DFT results

When an isolated sheet of Pb3CdSSe3 is calculated with HISS (remark: doubtful), the ionization potential (IP) is 5.13 eV.

We ran HSE06 hybrid DFT on a (11-20) slab of LiRaFeF6 in P312 (t_film = 5.3 Å) and found that its ionization potential (IP) is 8.67 eV.

We ran DFT-LDA on a (11-20) slab of Al5P2As2Sb in R3m (t_film = 4.0 Å) and found that its ionization potential (IP) is 5.80 eV.

We ran HISS on a (100) slab of KCO2H in Cmcm (t_film = 5.8 Å) and found that its ionization potential (IP) is 8.84 eV.

We ran optB88-vdW on a (11-20) slab of CsMnInCl6 in P312 (t_film = 13.1 Å) and found that its ionization potential (IP) is 6.01 eV.

When a (11-20) slab of PbCdSnS3 in P3m1 (t_film = 6.0 Å) is calculated with r2SCAN meta-GGA, the ionization potential (IP) is 4.93 eV.

We ran EV93 on the (001) surface of FeAsSe in P21/c (10.8 Å film) and found that its ionization potential (IP) is 4.52 eV.

We ran DFT-LDA on a (001) slab of VGe2O6 in C2/c (t_film = 5.2 Å) and found that its ionization potential (IP) is 6.10 eV.

We ran DFT-LDA on an isolated sheet of BeTlSbCl6 in P3 (1L) (remark: doubtful) and found that its ionization potential (IP) is 4.08 eV.

We ran r2SCAN meta-GGA on the (010) surface of Al3B2P4As in Cm (5.3 Å film) and found that its ionization potential (IP) is 5.43 eV.

When the (110) surface of Ag2HgGeS2Te2 in Fmm2 (6.0 Å film) is calculated with DFT (PBEsol), the ionization potential (IP) is 5.49 eV.

We ran BEEF-vdW on a (11-20) slab of RaCd2P2 in P-3m1 (t_film = 8.8 Å) and found that its ionization potential (IP) is 4.02 eV.